## Ga2Se5 (space group I4/m)
HLE17 results
CBM effective mass: 0.33 m_e

## KLi2O4V (space group I-42m)
GGA-PBEsol results
CBM effective mass: 4.24 m_e

## Au3N (space group Pm-3m)
LDA results
remark: doubtful: the gap is so narrow that the bands may be inverted
CBM effective mass: 0.35 m_e

## Na3LiSe2 (space group P-4m2)
GGA-PBEsol results
CBM effective mass: 0.24 m_e